Computed values

formula  symmetry  system  theory  band gap of the bands used, in HSE06 with spin-orbit coupling [eV]
marcasite-type RuP2  Pnnm  -  r2SCAN's bands fitted to HSE06's (with spin-orbit coupling)  1.05
SnGeTe2  R3m  -  r2SCAN's bands fitted to HSE06's (with spin-orbit coupling)  0.21
stannite-type Cu2ZnSiTe4  -  temperature: 600, bands: hse06, carriers: holes, doping: 19  r2SCAN's bands fitted to HSE06's (with spin-orbit coupling)  0.83
trigonal Sn2GeTe3  P3_1  -  r2SCAN's bands fitted to HSE06's (with spin-orbit coupling)  0.58
orthorhombic ordered SnTe0.5Se0.5  Pmc2_1  temperature: 600, bands: hse06, carriers: electrons, doping: 19  r2SCAN's bands fitted to HSE06's (with spin-orbit coupling)  0.70
LaIn3S6  P21/m  -  r2SCAN's bands fitted to HSE06's (with spin-orbit coupling)  1.96
rhombohedral Tl3GeTe3  R-3  temperature: 600, bands: hse06, carriers: holes, doping: 19  r2SCAN's bands fitted to HSE06's (with spin-orbit coupling)  1.18
monoclinic AgTe4  C2  temperature: 600, bands: hse06, carriers: electrons, doping: 19  r2SCAN's bands fitted to HSE06's (with spin-orbit coupling)  0.56
cubic TiAuTl  F-43m  temperature: 600, bands: hse06, carriers: electrons, doping: 19  r2SCAN's bands fitted to HSE06's (with spin-orbit coupling)  0.54
NaMgBi  P4/nmm  temperature: 900, bands: hse06, carriers: holes, doping: 19  r2SCAN's bands fitted to HSE06's (with spin-orbit coupling)  0.15
tetragonal BaZrN2  P4/nmm  temperature: 300, bands: hse06, carriers: electrons, doping: 19  r2SCAN's bands fitted to HSE06's (with spin-orbit coupling)  2.04
tetragonal ordered In0.5Al0.5Sb  I-42d  temperature: 300, bands: hse06, carriers: holes, doping: 19  r2SCAN's bands fitted to HSE06's (with spin-orbit coupling)  1.15
rhombohedral Sb2TeS2  R3m  temperature: 900, bands: hse06, carriers: holes, doping: 19  r2SCAN's bands fitted to HSE06's (with spin-orbit coupling)  0.70
orthorhombic CuAsTeSe  Pnma  temperature: 600, bands: hse06, carriers: holes, doping: 19  r2SCAN's bands fitted to HSE06's (with spin-orbit coupling)  0.68
hexagonal Ag2PdO3  P6_3cm  -  r2SCAN's bands fitted to HSE06's (with spin-orbit coupling)  1.39
Zn2AuInTe4  I-42m  temperature: 600, bands: hse06, carriers: holes, doping: 19  r2SCAN's bands fitted to HSE06's (with spin-orbit coupling)  0.79
tetragonal Ba2ZnN2  I4/mmm  -  r2SCAN's bands fitted to HSE06's (with spin-orbit coupling)  1.21
MgSb2  I4122  temperature: 300, bands: hse06, carriers: holes, doping: 19  r2SCAN's bands fitted to HSE06's (with spin-orbit coupling)  1.27
tetragonal NaSrHgBi  P4/nmm  -  r2SCAN's bands fitted to HSE06's (with spin-orbit coupling)  0.37
SrY2Te4  P2/m  -  r2SCAN's bands fitted to HSE06's (with spin-orbit coupling)  1.04
trigonal LaCuZnP2  P3m1  temperature: 900, bands: hse06, carriers: electrons, doping: 19  r2SCAN's bands fitted to HSE06's (with spin-orbit coupling)  0.48
rhombohedral ordered Hg0.5Zn0.5Se0.5S0.5  R3m  -  r2SCAN's bands fitted to HSE06's (with spin-orbit coupling)  1.23
Ba3Bi4  Fdd2  temperature: 300, bands: hse06, carriers: holes, doping: 19  r2SCAN's bands fitted to HSE06's (with spin-orbit coupling)  0.13
orthorhombic Ca2BiVO6  Cmc2_1  -  r2SCAN's bands fitted to HSE06's (with spin-orbit coupling)  4.03
rhombohedral GaGeAsTe  R3m  temperature: 300, bands: hse06, carriers: electrons, doping: 19  r2SCAN's bands fitted to HSE06's (with spin-orbit coupling)  0.50
CeOBr2  P63/mmc  -  r2SCAN's bands fitted to HSE06's (with spin-orbit coupling)  1.76
trigonal BiCdI2  P-3m1  temperature: 600, bands: hse06, carriers: electrons, doping: 19  r2SCAN's bands fitted to HSE06's (with spin-orbit coupling)  0.11
Rb2Na2Sn2Sb2BrCl  P-3m1  -  r2SCAN's bands fitted to HSE06's (with spin-orbit coupling)  1.44
cubic barium metastannate  Pm-3m  -  r2SCAN's bands fitted to HSE06's (with spin-orbit coupling)  2.51
tetragonal ordered Mg0.8Cd0.2Sb2  I4_1  temperature: 600, bands: hse06, carriers: holes, doping: 19  r2SCAN's bands fitted to HSE06's (with spin-orbit coupling)  1.31
monoclinic PbSnGeTe3  Cm  temperature: 600, bands: hse06, carriers: holes, doping: 19  r2SCAN's bands fitted to HSE06's (with spin-orbit coupling)  0.52
orthorhombic AgHgInSe3  C222_1  temperature: 600, bands: hse06, carriers: electrons, doping: 19  r2SCAN's bands fitted to HSE06's (with spin-orbit coupling)  1.25